an isolated Ru adatom on Co(0001) with 25% Ti in the top layer was studied in RPBE (remark: the same calculation in r2SCAN+rVV10 missed its lab check on metal adatoms; the added element's arrangement is assumed), where its adsorption energy from the free atom (negative if bound) equals -4.933 eV.

Laves phase Bi2Cs (r2SCAN-relaxed structure) was studied in HSE06 + Boltzmann transport with a constant relaxation time (remark: the same calculation in r2SCAN missed its lab check on Hall coefficients for a constant mean free path; without dispersion, so weakly bound layers or chains may lie too far apart), where its ordinary weak-field Hall coefficient at 295 K (negative if electron-like) equals -0.559 ×10⁻¹⁰ m³/C.

A pair made of Si on the Hf site and the O vacancy in monoclinic HfO2 (charge +2, on the O site with 3 Hf at 2.04 to 2.14 Å and the O site with 4 Hf at 2.14 to 2.25 Å, atom: Hf with 6 O at 2.02 to 2.21 Å, 2.2 Å from the defect) was studied in PBEsol ΔSCF on r2SCAN geometries (remark: such values missed their lab check, which had only other elements; the frozen core may make Hf's shifts 10 to 20% too large), where its core-level Hf 4f binding-energy shift (relative to the perfect crystal) equals 0.72 eV.

The band of the rock of GeH3 bonded to Si (2 modes per cell) at the reacting site after the step GeH4(g) → GeH3* + H* (at an adatom and the nearest rest atom (bare Si and bare Si)) on clean Si(111)-2×2 with adatoms (1.5 nm² surface cell) was studied in rev-vdW-DF2 (remark: the product may have lower forms), where its harmonic wavenumber (intensity-weighted mean) equals 429 cm-1.

the reaction chd* → cyclo[CH2CHCHCHCHCH]* + H* on N/Ti-terminated TiN(100) (chd: 1,3-cyclohexadiene) was studied in rev-vdW-DF2, where its C-H distance in the transition state (breaking bond) equals 1.48 Å, its magnitude of the transition state's imaginary frequency (rigid slab) equals 1103 cm-1, its net Bader charge on the adsorbate in the transition state equals -0.21 e and its zero-point correction to the forward barrier equals -0.15 eV.

Within rev-vdW-DF2, SiF adsorbed on Mo(321) is found to have a shortest bond from adsorbate Si to surface Mo of 2.52 Å and a F-Si bond length within the adsorbate of 1.63 Å.

Within transition-state theory on HSE06-D3(BJ)//r2SCAN+rVV10, the reaction [C2H3O2]* + Ru(PhEt)(Et-chd) → [C2H3O2]Ru(PhEt)* + Et-chd (Ru(PhEt)(Et-chd) = (1-ethyl-1,4-cyclohexadiene)(ethylbenzene)ruthenium) at a full inhibitor layer of acetic acid (bound by AcOH + NH2* → C2H3O2* + NH3; 4.3 per nm²) on amorphous Si3N4 surface with 4.3 NH2 nm⁻² and 4.3 NH nm⁻² (A = 1.16 nm², P = 10 Pa) (remark: not checked against measurements; from a constrained structure, not a true saddle; its edge-sharing tetrahedra may be unusually reactive; one patch of a glass that a learned potential made; the products lie above the transition state; the slab has a lower form; with estimated vibrations) is found to have a log10 of the reaction probability per collision (250 °C) of -20.6.

The reaction CH3* + H* → CH4(g) (recombinative desorption) at two bonded surface atoms (Ge-CH3 and Ge-H) on otherwise H-passivated Si(110) surface (1.25 nm² supercell) was studied in transition-state theory on RPBE//r2SCAN+rVV10 (remark: r2SCAN+rVV10 missed its lab check on barriers), where its log10 of the rate constant of crossing the barrier in s⁻¹ (from the start of the path, 400 °C) equals -4.1, its log10 of the rate constant of crossing the barrier in s⁻¹ (from the start of the path, 600 °C) equals 0.0, its log10 of the rate constant of crossing the barrier in s⁻¹ (from the start of the path, 800 °C) equals 2.6 and its log10 of the rate constant of crossing the barrier in s⁻¹ (from the start of the path, 1000 °C) equals 4.4.

Within ωB97M-V//ωB97X-D3(BJ), MoO2F2 + CO → MoOF2 + CO2 (O transfer, gas phase) (remark: this method missed its lab check on activation energies) is found to have an activation enthalpy at 298 K (from separated reactants, singlet path) of 122.1 kJ/mol.

Within r2SCAN+rVV10, the 8-cation-layer free-standing (-201) slab of C2/m θ-Al2O3 (clean slab, indexed to a 11.8 × 2.9 × 5.6 Å bulk cell) (remark: not checked against measurements) is found to have a spacing between cation layers 1 and 2 (counted from the surface, mean of both faces) of 1.592 Å, a spacing between cation layers 2 and 3 (counted from the surface, mean of both faces) of 2.794 Å, a spacing between cation layers 3 and 4 (counted from the surface, mean of both faces) of 1.728 Å and a spacing between cation layers 4 and 5 (counted from the surface, mean of both faces) of 2.788 Å.

CsHg2 in Imma (structure optimized with r2SCAN, axes chosen so that c > b > a) was studied in DFT-r2SCAN, where its mean Fermi velocity equals 4.49 ×10⁵ m/s.

Within r2SCAN-D4//ωB97X-D3(BJ), the gas-phase reaction WF6 + cyclo[CH2SiH2CH2SiH2] → W(CH2SiH2CH2SiH2F)F5 (second reactant: a molecular model of a carbosilane ring of two Si; surface modeled: a low-k organosilicate) (remark: not checked against measurements) is found to have an activation enthalpy at 298 K (from separated reactants, singlet path) of 144.3 kJ/mol.

An ordered monolayer of the phosphonic acid C18H39O3P (R-PO(OH)2 → RPO3H* + ½ H2, R = octadecyl) on bare Cu(100) (3.94 molecules per nm², 1 per cell) was studied in rev-vdW-DF2 (remark: this kind of calculation missed its lab check; such changes were mostly too negative), where its change in work function on coating equals -1.45 eV.

An O atom (bonded to 3 In and 1 Zn at 1.94 to 2.27 Å) in amorphous InGaZnO4 of low density (5.53 g/cm³) (defect-free, quenched sample 8) was studied in r2SCAN with semicore states (remark: such values missed their lab check; a learned potential made the glass), where its quadrupole coupling C_Q of ¹⁷O equals 3.13 MHz.

gaseous TiCl3Br (name: bromotrichlorotitanium) was studied in CCSD(T)//ωB97X-D3(BJ) (remark: not checked against measurements), where its adiabatic ionization energy equals 10.86 eV.

Within transition-state theory on HSE06-D3(BJ)//r2SCAN+rVV10, HfI4 adsorbed on a full inhibitor layer of bis(dimethylamino)dimethylsilane (bound by SiMe2(NMe2)2 + H* → SiC4H12N* + C2H7N; 2.1 per nm²) on a-SiO2 (4.1 OH/nm²) (A = 1.45 nm², P = 10 Pa) (remark: not checked against measurements; one patch of a glass that a learned potential made; the slab has a lower form; with estimated vibrations) is found to have a log10 of the equilibrium fractional coverage by the intact molecule, ignoring reactions (250 °C) of -5.4.